First-principles data

formula	space group	system	measured	method	remark	result
Sr5Se4Te	I4/m	(100) surface, 14.9 Å film	-	HSE12s+SOC	-	E_vac − E_CBM 2.1 eV
Au3BaGe	I4mm	(100) surface, slab thickness = 9.5 Å	-	r²SCAN+SOC	doubtful: it includes the strain energy of another functional's geometry	surface energy per unit area 0.7 J m⁻²
C2Ge3Si3	Pm	-	-	PBEsol	-	ΔE_f 0.5 eV/atom
alpha-Bi2Se3	-	-	-	PBEsol	-	calculated energy gap between occupied and unoccupied states 0.148 eV
IrLaPd	Imma	-	-	HSE12s	-	calculated energy gap 0.0 eV
Ni4P2Ti	P4_2/mnm	-	-	r²SCAN+rVV10	-	ΔE_f -0.7 eV/atom
WCo8	I4/mmm	(001) surface, 7.0 Å film	-	PBEsol	-	calculated energy gap 0.0 eV
InSb	P3m1	-	InSb (zincblende, F-43m): band gap 0.17 eV (300 K)	r²SCANh	-	calculated maximum gap around the Fermi energy 0.617 eV; calculated energy gap between occupied and unoccupied states 0.617 eV
C3Si2Zr	Pmm2	C_{Si}^0 (site 3 of 3), 24-atom simulation cell, with respect to the elemental phases	-	HSE06	doubtful: it includes the strain energy of another functional's geometry	E_f 5.4 eV
INaO6Pb2	P2_1/c	F_{O} (site 3 of 3), 1-in-24 replacement	-	evGW@r²SCAN	-	calculated maximum gap around the Fermi energy 2.672 eV; calculated energy gap between occupied and unoccupied states 2.672 eV
Cd2Mg2STe3	Cm	(010) surface, slab thickness = 8.9 Å	-	HISS	-	ionisation energy 6.5 eV
TiGeN2O	Cc	Al substituting for Ge, 1 in 6	-	PBEsol	doubtful: the moment doesn't fit the electron count, so bands are partly filled on this k-mesh	total spin magnetic moment of the cell 0.778 μB; largest local magnetic moment (spin contribution) 0.097 μB
Ag4CuIn	P4/mmm	(110) surface, 6.3 Å film	-	r²SCAN	-	surface energy per unit area 0.9 J m⁻²
NbO4V	P2/c	-	-	v2-sregTM	-	largest local magnetic moment (spin contribution) 1.750 μB
AlAsSe3	C2/m	Ar_{i}^0, 30-atom host supercell	-	GW (G0W0@r²SCAN)	-	calculated maximum gap around the Fermi energy 1.905 eV; calculated energy gap between occupied and unoccupied states 1.905 eV
Al5As3GaP3	Pm	P_{i}^0, 24-atom simulation cell, with respect to the elemental phases	-	LDA	doubtful: it includes the strain energy of another functional's geometry	E_f 3.0 eV